DFT results

PBE0-D3(BJ)//ωB97X-D3(BJ) gives the gas-phase dissociative electron attachment e⁻ + OsCp2 → OsCp + Cp⁻ (remark: not checked against measurements; a structure keeps a stray imaginary mode) a 0 K thermochemical limit for the reaction of 4.92 eV. DFT (PBEsol) predicts that the (650) copper surface (Fm-3m) (unreconstructed, vicinal to (110)) (remark: not checked against measurements) has a workfunction of 4.49 eV. As measured, Cu (fcc, Fm-3m) has a work function of 4.4 eV (polycrystal). RPBE on rescaled rev-vdW-DF2 geometries gives Pd substituting for one Si atom at a depth of 4.4 Å in Si-terminated C54 TiSi₂(111) (axes a < b < c) (remark: the same calculation in rev-vdW-DF2 missed its lab check on pure metals; the clean surface is partly reconstructed) a substitution energy of Pd for Si relative to bulk Pd and bulk Si of 0.64 eV. r2SCAN+rVV10 predicts that the reaction O-H* + TiCl4 → O-TiCl3* + HCl at a full inhibitor layer of butanethiol (bound by BuSH + OH* → C4H9S* + H2O; 2.7 per nm²) on amorphous TiO2 with 4.1 OH per nm² (1.46 nm² cell) (remark: not checked against measurements; one patch of a glass that a learned potential made) has a reaction energy with the products still adsorbed, referenced to the separated reactants of -0.68 eV.